Simulation summary

Calculations on wurtzite AlN with Mg on 8.33% of the cation sites and Si on 8.33% of the cation sites ((0001) film at 0% biaxial strain, one quasi-random Al40Mg4Si4N48 cell, uniform polarization reversal through the layered hexagonal structure) with r²SCAN (remark: not checked against measurements) yield a switching barrier of 426.4 meV per formula unit, an energy of the reversed state relative to the start, with the dopants left in place of 2.1 meV per formula unit and a spontaneous polarization (half the charge switched along c) of 135.0 μC/cm².